DFT results

orthorhombic copper germanium selenide was studied in DFT-PBEsol, where its DOS within ~0.4 eV of EF equals 0.198 states/eV per atom.
orthorhombic Sr₄CdInSi₂ [Pmm2, no. 25] (2/2 superlattice) was studied in WC, where its DOS within ~0.4 eV of EF equals 0.580 states/eV per atom.
Ti4Cu3Ni3 [Cmme] (2 + 2 superlattice) was studied in DFT-r2SCAN, where its DOS within ~0.4 eV of EF equals 0.750 states/eV per atom.
tetragonal Cr₂Fe₄CoRu [P4̄m2, no. 115] (1/1 superlattice) was studied in DFT-PBEsol (remark: doubtful: the cells may be in different spin or electronic states, so their differences needn't come from the stated change), where its DOS within ~0.4 eV of EF equals 1.266 states/eV per atom, its spin polarization near the Fermi level equals 4.60 % and its largest atomic spin magnetic moment equals 1.350 μB.
GdRh3C [Pm-3m] was studied in DFT-PBEsol, where its DOS within ~0.4 eV of EF equals 0.303 states/eV per atom, its spin polarization near the Fermi level equals -2.07 % and its largest atomic spin magnetic moment equals 6.795 μB.
Within mBEEF, monoclinic NbMoAs₄ [P2/c, no. 13] (2/2 superlattice) is found to have a DOS within ~0.4 eV of EF of 0.360 states/eV per atom.
Within AM05, VWB4 [Pmma] (2 + 2 superlattice) is found to have a DOS within ~0.4 eV of EF of 0.456 states/eV per atom.
Within LDA (VWN), fluorite-type platinum dialuminide [Fm3̄m, no. 225] is found to have a DOS within ~0.4 eV of EF of 0.394 states/eV per atom.
Within DFT-PBEsol, tetragonal GePbC [I4₁md, no. 109] (remark: doubtful: the cell's symmetry or starting geometry may have kept it from a lower structure) is found to have a DOS within ~0.4 eV of EF of 0.446 states/eV per atom.
orthorhombic Ti₂AgAu [Pmm2, no. 25] (3/3 superlattice) was studied in DFT (LDA), where its DOS within ~0.4 eV of EF equals 1.269 states/eV per atom and its spin polarization near the Fermi level equals 3.09 %.
Within OFR2, cubic Rh₂AlIn [Fm3̄m, no. 225] (1/1 superlattice) is found to have a DOS within ~0.4 eV of EF of 0.454 states/eV per atom.
monoclinic Ti₂Co₂SiGe [P2₁/m, no. 11] (2/2 superlattice) was studied in DFT-HSE06, where its DOS within ~0.4 eV of EF equals 0.465 states/eV per atom.
Within DFT-PBEsol, linzhiite (iron disilicide) is found to have a DOS within ~0.4 eV of EF of 0.407 states/eV per atom.
Within DFT (LDA), cubic Sr₂FeRuO₆ [Fm3̄m, no. 225] is found to have a DOS within ~0.4 eV of EF of 0.578 states/eV per atom, a spin polarization near the Fermi level of 38.63 % and a largest atomic spin magnetic moment of 3.491 μB.
monoclinic In₂Cu₅Ir₅ [P2/m, no. 10] (1/1 superlattice) was studied in MS-PBEl, where its DOS within ~0.4 eV of EF equals 1.086 states/eV per atom.
tetragonal LaNb₂Si₂C [P4/mmm, no. 123] was studied in WC, where its DOS within ~0.4 eV of EF equals 0.562 states/eV per atom.
Within DFT-r2SCAN, Au2In2Bi [P3m1] is found to have a DOS within ~0.4 eV of EF of 0.402 states/eV per atom.
Within WC, tetragonal LaAg₂In₂ [I4/mmm, no. 139] is found to have a DOS within ~0.4 eV of EF of 0.635 states/eV per atom.
Within DFT-r2SCAN, BaSrCuO3 [Pmmn] (2 + 2 superlattice) is found to have a DOS within ~0.4 eV of EF of 0.128 states/eV per atom and a spin polarization near the Fermi level of 16.32 %.
orthorhombic Sr₂LiAgIn₄Sn₂ [Amm2, no. 38] (1/1 superlattice) was studied in DFT-HSE06, where its DOS within ~0.4 eV of EF equals 0.186 states/eV per atom.
Within OFR2, orthorhombic BaPtGaSnGe [Aem2, no. 39] (1/1 superlattice) is found to have a DOS within ~0.4 eV of EF of 0.364 states/eV per atom.
Within DFT-r2SCAN, cubic Zr₃Cd [Pm3̄n, no. 223] is found to have a DOS within ~0.4 eV of EF of 0.915 states/eV per atom.
Within DFT-r2SCAN, cubic Hf₃Sn [Pm3̄n, no. 223] is found to have a DOS within ~0.4 eV of EF of 1.052 states/eV per atom.
Within DFT-r2SCAN, tetragonal Ti₄Ag [I4/mmm, no. 139] is found to have a DOS within ~0.4 eV of EF of 1.109 states/eV per atom.
Within DFT-PBEsol, tetragonal indium metal (In) [I4/mmm, no. 139] is found to have a DOS within ~0.4 eV of EF of 0.461 states/eV per atom, an elastic constant C11 of 42.37 GPa, an elastic constant C12 of 47.63 GPa, an elastic constant C13 of 43.04 GPa, an elastic constant C33 of 44.11 GPa and an elastic constant C44 of 8.61 GPa. Experimentally, In (I4/mmm) has a C11 of 45.1 GPa (bct, single crystal, 300 K), a C12 of 40 GPa (single crystal), a C13 of 41.51 GPa (tetragonal, single crystal, 300 K, adiabatic), a C33 of 45.15 GPa (tetragonal, single crystal, 300 K, adiabatic) and a C44 of 6.51 GPa (tetragonal, single crystal, 300 K, adiabatic).
Within DFT-r2SCAN, YAl2 [Fd-3m] is found to have a DOS within ~0.4 eV of EF of 0.494 states/eV per atom.
Within BEEF-vdW, hexagonal Ti₄AlGaO₂ [P6̄m2, no. 187] (1/1 superlattice) is found to have a DOS within ~0.4 eV of EF of 0.645 states/eV per atom.
Within DFT (LDA), hexagonal SrHgBi [P6₃mc, no. 186] is found to have a DOS within ~0.4 eV of EF of 0.478 states/eV per atom.
Within r2SCAN-L, hexagonal CrMoP₂ [P6̄m2, no. 187] (2/2 superlattice) is found to have a DOS within ~0.4 eV of EF of 0.576 states/eV per atom.
tetragonal TaNbCo₆ [P4/mmm, no. 123] (1/1 superlattice) was studied in DFT-r2SCAN, where its DOS within ~0.4 eV of EF equals 0.838 states/eV per atom.
Within DFT (LDA), orthorhombic Ag₅Sn [Cmmm, no. 65] is found to have a DOS within ~0.4 eV of EF of 0.286 states/eV per atom.
Within DFT-r2SCAN, orthorhombic In₄AlBP₂Bi₄ [C222, no. 21] (2/2 superlattice) is found to have a DOS within ~0.4 eV of EF of 0.088 states/eV per atom.